Computed values

r²SCAN on r²SCAN+rVV10 geometries predicts that a surface Ta atom (bonded to 10 Ta, and to N of the adsorbate; 0.1 Å above the adsorbate-free surface's top heavy atom) beside intact adsorbed aniline on clean Ta(110) surface (at a coverage of 0.81/nm²) has a Bader effective charge of tantalum in the ground state of 0.14 e and a final-state partial charge on Ta from Bader analysis, including the charge of the core hole of -0.56 e. r²SCAN on r²SCAN+rVV10 geometries gives a surface Ta atom (bonded to 5 N, and to N of the adsorbate; 0.3 Å below the adsorbate-free surface's top heavy atom; Ta-N 2.21 to 2.48 Å, Ta-adsorbate N 1.99 Å; one of 2 alike) beside reacted W(NtBu)2(NMe2)2 (split into C10H24N3W (on N and Ta) and C2H6N (on Ta)) on clean c-TaN(100) with a distorted structure (at a coverage of 0.65/nm²) (remark: the thin slab distorts; the surface is metastable, as it has a lower form; other products may be lower) a Bader effective charge of tantalum in the ground state of 2.02 e, a final-state partial charge on Ta from Bader analysis, including the charge of the core hole of 1.59 e and a range (max − min) of Ta 4f7/2 shifts over like atoms in the initial-state approximation of 0.20 eV.